First-principles data

Compound, Space group, System, Functional, Result
Y2Si, Cmcm, -, r²SCAN, mass density 4.36 g/cm³; signed distance to the hull of all other phases (positive above) 79 meV atom⁻¹; cohesion energy 4.92 eV/atom; N(EF) 0.27 per eV per atom
monoclinic palladium boride Pd₅B, P2₁/c, C interstitial defect (Cᵢ), GGA-PBEsol, binding energy of an extra carbon atom to the host lattice -1.43 eV; effective volume of one added carbon atom 7.8 Å3; change in total magnetization of the cell upon insertion of one C atom 0.00 μB